Computed values

- CrZrN2 [P-6m2]: r2SCAN (remark: not the ground state) mean density of states in a window of roughly ±0.2 eV centred on EF 0.330 states/eV per atom, ⟨vF⟩ 4.733 10⁵ m/s, spin polarization P close to the Fermi level 14.92 %, largest on-site spin moment 3.195 μ_B
- L12 LuAl3 [Pm-3m]: PBE+D3(BJ) (remark: doubtful) mean density of states in a window of roughly ±0.2 eV centred on EF 0.344 states/eV per atom